A copper-for-gallium substitution (Cu_Ga) in GaN (charge 0, spin 1, about Cs symmetry, nucleus: Ga with 4 N at 1.94 to 1.96 Å, 3.19 Å from the atom with the most spin, mean of 2 alike) was studied in HSE06 hybrid DFT (remark: the isotropic part lacks core polarization), where its ⁶⁹Ga principal hyperfine coupling constant (smallest in magnitude) equals -21.1 MHz, its ⁶⁹Ga A-tensor eigenvalue of intermediate magnitude equals -23.2 MHz and its ⁶⁹Ga A-tensor eigenvalue of largest magnitude equals -24.2 MHz.
Within HSE06 hybrid DFT, the tin-vacancy pair (Sn_Ga–v_Ga) in GaInO₄Zn in P2/m (Ga and Zn ordered in rows, charge -1, spin 1/2, about C1 symmetry, nucleus: Ga with 5 O at 1.85 to 2.21 Å, 1.88 Å from the atom with the most spin) (remark: this charge is never the stable one; the isotropic part lacks core polarization) is found to have a ⁶⁹Ga principal hyperfine coupling constant (smallest in magnitude) of -90.0 MHz, a ⁶⁹Ga A-tensor eigenvalue of intermediate magnitude of -91.5 MHz and a ⁶⁹Ga A-tensor eigenvalue of largest magnitude of -93.2 MHz.
A manganese-for-gallium substitution (Mn_Ga) in monoclinic Ga₂O₃ (charge +1, spin 3/2, on the Ga site with 6 O at a mean 2.00 Å, about Cs symmetry, nucleus: Ga with 4 O at 1.82 to 1.87 Å, 3.35 Å from the atom with the most spin, mean of 2 alike) was studied in HSE06 hybrid DFT (remark: the isotropic part lacks core polarization), where its ⁶⁹Ga principal hyperfine coupling constant (smallest in magnitude) equals 8.04 MHz, its ⁶⁹Ga A-tensor eigenvalue of intermediate magnitude equals 8.34 MHz and its ⁶⁹Ga A-tensor eigenvalue of largest magnitude equals 10.8 MHz.
A vacancy of P in zinc-blende GaP in F-43m (charge +2, spin 1/2, about C3v symmetry, nucleus: Ga with 4 P at 2.35 to 2.40 Å, 6.84 Å from the atom with the most spin, mean of 3 alike) was studied in HSE06 hybrid DFT (remark: this charge is never the stable one; rough, as it's sensitive to the k-mesh; the isotropic part lacks core polarization), where its ⁶⁹Ga principal hyperfine coupling constant (smallest in magnitude) equals 7.20 MHz, its ⁶⁹Ga A-tensor eigenvalue of intermediate magnitude equals 7.42 MHz and its ⁶⁹Ga A-tensor eigenvalue of largest magnitude equals 11.1 MHz.
Within HSE06 hybrid DFT, a missing gallium atom (v_Ga) in AsGa (charge -1, spin 1, about C3v symmetry, nucleus: Ga with 4 As at 2.45 to 2.46 Å, 4.86 Å from the atom with the most spin, mean of 3 alike) (remark: probably depends on the cell's size; the isotropic part lacks core polarization) is found to have a ⁶⁹Ga principal hyperfine coupling constant (smallest in magnitude) of -6.38 MHz, a ⁶⁹Ga A-tensor eigenvalue of intermediate magnitude of -6.63 MHz and a ⁶⁹Ga A-tensor eigenvalue of largest magnitude of -6.92 MHz.